First-principles data

Cs4Cu2SbBi (Amm2), zinc atom occupying a copper lattice site, 25% Zn doping by N12 (remark: doubtful: the moment doesn't fit the electron count, so bands are partly filled on this k-mesh) => net spin moment of the cell 0.731 μB, largest spin moment on one atom 0.051 μB
InGaP2 (Cm), (010) surface, 8.0 Å film by GGA-PBEsol => surface energy 0.74 J/m²